Computed values

formula & space group & case & theory & remark & D(E) averaged from about 0.2 eV below to about 0.2 eV above E_F [states/eV per atom] \\
\hline
La₂PdZn & P2₁/m, monoclinic & - & MS-PBEl & - & 0.865 \\
ZrTe2 & C2/m & - & HSE06 & - & 0.244 \\
Pt₃Cu(112̄0) & R3̄m, rhombohedral & 4.1 Å slab & PBEsol & - & 2.048 \\
Ti4IrRh & P4/mmm & - & HSEsol+SOC & - & 0.307 \\
La₂Sc(101̄0) & R32, rhombohedral & 3.6 Å slab & PBEsol & - & 2.279 \\
NiAu₂Zn₃ & - & (101) thin film, film thickness ~9 Å, plane indexed on the ordered lattice, Pt replacing the outermost Au atoms & PBEsol & doubtful & 0.354 \\
WTi3C4 & I4/mmm & (100) surface, 6.4 Å film & r²SCAN+SOC & - & 0.231 \\
Sc3Hf4Zr4 & Immm & (001) surface, 17.4 Å film & r²SCAN+SOC & - & 1.235 \\